Simulation summary

When fluorite-type PtAl2 (Fm-3m, no. 225) is calculated with vdW-DF-cx, the wavenumber of the lowest-lying optical phonon at the Brillouin zone centre (negative if imaginary) is 238.1 cm^-1.

We ran HSE06 on Ag2Na3H5 (C2/m, no. 12) (on the lattice of K2Na3H5) and found that its calculated E_g (direct) is 2.430 eV.

We ran MACE-MPA-0 (machine-learned potential) on SnPbGe2 (Pmc2_1, no. 26) and found that its B_0 is 39 GPa.

We ran PBEsol on BaSeWO6 (P3, no. 143) and found that its wavenumber of the lowest-lying optical phonon at the Brillouin zone centre (negative if imaginary) is 71.59 cm^-1, its mean high-frequency relative permittivity is 3.909, its long-wavelength index of refraction (isotropic average) is 1.977 and its Δn (n_e − n_o) is -0.333.